crystal, symmetry, system, theory, remark, result
HfPtSi, "Pnma, orthorhombic", "Mn(Pt), 1 in 8", r²SCAN, -, net spin magnetization integrated over the cell 2.979 μB; largest local magnetic moment (spin contribution) 3.086 μB
rhombohedral bismuth ferrite, "R3c, rhombohedral", "Hf(Bi), 1 in 6", r²SCAN, doubtful, net spin magnetization integrated over the cell 0.402 μB; largest local magnetic moment (spin contribution) 3.890 μB
lithium niobite (LiNbO₂), -, "Cd(Nb), 1 in 8", SCAN+rVV10, "doubtful: the moment doesn't fit the electron count, so bands are partly filled on this k-mesh", net spin magnetization integrated over the cell 1.319 μB; largest local magnetic moment (spin contribution) 0.258 μB
InAl₃As₄, "P4̄m2, tetragonal", "Ge(As) (site 1 of 5), 3.12% Ge", HISS, doubtful, net spin magnetization integrated over the cell 1 μB
Cs2OsO2F4, I4/mmm, "N substituting for O, 1 in 8", r²SCAN, -, net spin magnetization integrated over the cell 0.999 μB
H₄CuBO₄Cl, "P4/n, tetragonal", "Al(B), 1 in 4", r²SCAN, -, net spin magnetization integrated over the cell 4 μB; largest local magnetic moment (spin contribution) 0.746 μB
CaWO4, I41/a, "Rh substituting for W, 25% Rh", GGA-PBEsol, -, net spin magnetization integrated over the cell 1 μB; largest local magnetic moment (spin contribution) 0.353 μB
NbVO5, Pnma, "Br substituting for O (site 3 of 4), 1 in 20", r²SCAN+rVV10, -, net spin magnetization integrated over the cell 0.916 μB; largest local magnetic moment (spin contribution) 0.128 μB
Li₂CrF₆, "P4₂/mnm, tetragonal", "Zn(Li), 1 in 8", HLE17, -, net spin magnetization integrated over the cell 8.989 μB; largest local magnetic moment (spin contribution) 2.486 μB
Ba₃NiO₄, "R3̄c, rhombohedral", "As(O) (next to 1 Ni), 1 in 16", PBEsol+U, -, net spin magnetization integrated over the cell 7 μB; largest local magnetic moment (spin contribution) 1.486 μB
monoclinic indium niobate, -, "Cd(Nb), 1 in 4", GGA-PBEsol, -, net spin magnetization integrated over the cell 3 μB; largest local magnetic moment (spin contribution) 0.492 μB
In2GaAl3N6, R3, "C substituting for N (site 2 of 4), 1 in 24", GGA-PBEsol, -, net spin magnetization integrated over the cell 1 μB; largest local magnetic moment (spin contribution) 0.273 μB
Y₂BiO₂, "I4/mmm, tetragonal", "Cr(Bi), 1 in 5", r²SCAN, -, net spin magnetization integrated over the cell 4 μB; largest local magnetic moment (spin contribution) 4.434 μB
trigonal lithium niobate, -, "Pt(Nb), 1 in 8", GGA-PBEsol, -, net spin magnetization integrated over the cell 0.999 μB; largest local magnetic moment (spin contribution) 0.350 μB
manganese gallium selenide (MnGa₂Se₄), "I4̄, tetragonal", "Al(Mn), 1 in 5", HSE06, "doubtful: the run may have ended in a false, metastable or unconverged electronic or spin state", net spin magnetization integrated over the cell 19 μB
SrPb₃S₄, "Cmmm, orthorhombic", "Sb(S) (next to 5 Pb and 1 Sr), 1 in 16", vdW-DF2, doubtful, net spin magnetization integrated over the cell 0.404 μB; largest local magnetic moment (spin contribution) 0.081 μB
Cd3HgTe4, P3m1, "neutral Cd vacancy (site 3 of 3), 32-atom cell", TASK, "doubtful: the moment doesn't fit the electron count, so bands are partly filled on this k-mesh", net spin magnetization integrated over the cell 0.600 μB; largest local magnetic moment (spin contribution) 0.088 μB
Ga₄Al₃N₅P₂, "Cm, monoclinic", "neutral V(Al) (site 1 of 3), 28-atom cell", GGA-PBEsol, doubtful, net spin magnetization integrated over the cell 0.241 μB; largest local magnetic moment (spin contribution) 0.059 μB
silica (SiO₂), "I4̄2d, tetragonal", "Cd(Si), 1 in 16", r²SCAN+rVV10, -, net spin magnetization integrated over the cell 2 μB; largest local magnetic moment (spin contribution) 0.321 μB
VIrO₅, "C2/c, monoclinic", "neutral v(Ir), 28-atom cell", r²SCAN, doubtful, net spin magnetization integrated over the cell 2.926 μB
Gd3CI3, P21/m, "Y substituting for Gd (3-fold site), 1 in 12", HSE06, -, net spin magnetization integrated over the cell 79.71 μB; largest local magnetic moment (spin contribution) 7.121 μB
CdSnGe₂O₇, "Imma, orthorhombic", "Cu(Cd), 1 in 4", r²SCANh, -, net spin magnetization integrated over the cell 1 μB; largest local magnetic moment (spin contribution) 0.739 μB
Sb₃Te₂S, "P3̄m1, trigonal", "neutral Bᵢ, 48-atom cell", r²SCAN+D3(BJ), "doubtful: the moment doesn't fit the electron count, so bands are partly filled on this k-mesh", net spin magnetization integrated over the cell 0.640 μB; largest local magnetic moment (spin contribution) 0.055 μB
Y2C3N6, C2/m, "Mn substituting for Y, 25% Mn", r²SCAN, -, net spin magnetization integrated over the cell 4 μB; largest local magnetic moment (spin contribution) 3.737 μB